First-principles data

r²SCAN run on Ba6CaAu (I4/mmm, tetragonal) finished: E_f = -0.05 eV atom⁻¹